DFT results

Task: estimate the ωB97M-V//r2SCAN+rVV10 result for the reaction O-H* + O-SnMe3* → (O)2SnMe2* + CH4 (later ligand exchange; following O-H* + SnMe4 → O-SnMe3* + CH4; the grafted Sn is bonded to one O of the surface) on hydroxylated rutile SnO2(110) (4.7 terminal OH nm⁻², 4.7 bridging OH nm⁻²) (slab model with a 1.29 nm² lateral cell) (remark: not checked against measurements; sensitive to the slab's thickness).
Answer: reaction energy (to the separated products) -0.11 eV, reaction energy (to the adsorbed products, before desorption) -0.28 eV and desorption energy of the gaseous product 0.17 eV